{"formula": "AlI3", "sg": "C2/m", "xc": "diffusion Monte Carlo on cohesion (with LDA's fixed nodes, against r2SCAN)", "correction by diffusion Monte Carlo to the cohesive energy [eV per atom]": 0.08}
{"formula": "lanthanum metaborate (LaB3O6)", "sg": "C2/c, monoclinic", "case": "(10-1) slab", "xc": "r2SCAN meta-GGA", "surface energy [J/m2]": 0.50}
{"formula": "TmAgTe2", "sg": "P-421m", "xc": "r2SCAN0", "remark": "4f levels left out", "computed band gap [eV]": 2.26}
{"formula": "Co13Ni2", "sg": "P-1", "xc": "r2SCAN meta-GGA", "energy of formation [eV/atom]": 0.01}